formula; space group; case; method; remark; result
amorphous InGaZnO4 of low density (4.75 g/cm³); -; Ga atom (bonded to 4 O at 1.83 to 1.88 Å), defect-free, quenched sample 8; r2SCAN with semicore states; "such values missed their lab check; a learned potential made the glass"; quadrupole coupling C_Q of ⁷¹Ga -12.6 MHz
orthorhombic Mo2OsB2; Pnnm, #58; relaxed using the r2SCAN functional, c the shortest axis and b the longest; r2SCAN + Boltzmann transport with a constant mean free path; "this method missed its lab check; the bands' parts of the mean Hall coefficient nearly cancel, so unequal scattering could change even its sign"; "ordinary weak-field Hall coefficient at 295 K (negative if electron-like) (field along a) -2.25 ×10⁻¹⁰ m³/C; ordinary weak-field Hall coefficient at 295 K (negative if electron-like) (field along b) -0.135 ×10⁻¹⁰ m³/C; ordinary weak-field Hall coefficient at 295 K (negative if electron-like) (field along c) -0.008 ×10⁻¹⁰ m³/C; ordinary weak-field Hall coefficient at 295 K (negative if electron-like) (averaged over directions) -0.797 ×10⁻¹⁰ m³/C"